{"compound": "SrCaMgP2", "space_group": "P3m1", "method": "r2SCAN", "bulk modulus B [GPa]": 50}
{"compound": "erlichmanite (osmium disulfide)", "method": "the RPA on formation and cohesion (on r2SCAN's orbitals)", "cohesive energy in the random-phase approximation [eV per atom]": 5.17, "RPA energy of formation ΔE_f [eV per atom]": -0.45, "lab value": "cohesive energy 5.11 eV per atom (heats of formation), formation enthalpy -146.4 kJ/mol (298 K)"}
{"compound": "Rb2GeS3", "space_group": "C2/m", "method": "HSE06, with r2SCAN's spin-orbit correction", "theoretical absorber band gap in the cell [eV]": 3.39}
{"compound": "(10-1) Mn4As3 surface", "space_group": "C2/m", "method": "r2SCAN", "specific surface energy [J/m2]": 0.90}